Calculated properties

formula  case  theory  remark  net growth per cycle (GPC) of Rh at 400 °C [atoms/nm²]
Rh thermal ALD on Rh(211) with Rh(CH<sub>2</sub>CHCH<sub>2</sub>)(CO)<sub>2</sub> as the precursor and HCOOH as the co-reactant  doses: 10 Pa for 2 s then 100 Pa for 10 s, with 5 s purges  a mean-field microkinetic model on optB88-vdW//rev-vdW-DF2 (worse than guessing on published processes)  this model missed its lab check; every site acts as a step edge in the model; the precursor already loosens a ligand as it lands; the model has no sink for the precursor's carbon, so any that stays limits growth; unlimited, CVD-like growth from an endless supply of gas, with solid C favoured  33